## 4H-SiC, chlorine-nitrogen pair (Cl_C–N_C), 4H polytype, charge -1, spin 1/2, on the hexagonal site of C and the hexagonal site of C, about C1 symmetry, nucleus: Si with 4 C at 1.88 to 1.90 Å, 2.68 Å from the atom with the most spin
r²SCAN on HSE06 geometries results
remark: the isotropic part lacks core polarization
isotropic part of the ²⁹Si hyperfine tensor: -16.0 MHz
²⁹Si anisotropic HFCC A_aniso (A∥ = A_iso + 2A_aniso): -1.36 MHz

## c-Si, sulfur-tellurium pair (S_Si–Te_Si), charge +1, spin 1/2, about Cs symmetry, nucleus: Si with 4 Si at 2.35 to 2.37 Å, 5.87 Å from the atom with the most spin, mean of 2 alike
r²SCAN on HSE06 geometries results
remark: probably depends on the cell's size; sensitive to the k-mesh; the isotropic part lacks core polarization
isotropic part of the ²⁹Si hyperfine tensor: -15.7 MHz
²⁹Si anisotropic HFCC A_aniso (A∥ = A_iso + 2A_aniso): -0.54 MHz

## beta-Si3N4 [P63/m], Mg on Si's site next to Si on N's site, charge -2, spin 1/2, on the N site with 3 Si at a mean 1.74 Å, about Cs symmetry, nucleus: Si with 4 N at 1.75 to 1.76 Å, 2.83 Å from the atom with the most spin
DD-PBE0 on HSE06 geometries results
remark: the isotropic part lacks core polarization
isotropic part of the ²⁹Si hyperfine tensor: 10.4 MHz
²⁹Si anisotropic HFCC A_aniso (A∥ = A_iso + 2A_aniso): -1.29 MHz